Computed values

Crystal, Space group, Case, Functional, Theoretical minimum vertical band gap [eV]
Zn2STe, P-4m2, -1% biaxial strain in the (001) plane, HSE06@PBE, 1.699